{"compound": "Ba2IrCuCd4", "space_group": "Amm2", "method": "PBEsol", "unit-cell parameter a [angstrom]": 8.046, "lattice constant b [angstrom]": 4.436, "lattice parameter c [angstrom]": 11.04, "mass density [g cm⁻³]": 8.262, "mean NN distance [angstrom]": 2.850}